Simulation summary

* In3Sc2Se6Y (space group C2/m): r2SCAN+rVV10 average Bader charge of Y 1.93 e, average Bader charge of Sc 1.78 e, average Bader charge of In 0.65 e, average Bader charge of Se -1.24 e
* DyTmH2Cl4 (space group P-6m2): HSE (remark: 4f levels left out) calculated band-gap energy 5.4 eV
* Cu2Pd3W (space group P4/mmm): r²SCAN mean atomic volume 14 Å3/atom
* NbS4V (space group Cmm2): r2SCAN+rVV10 shortest V–S bond length 2.39 Å, shortest Nb–S bond length 2.44 Å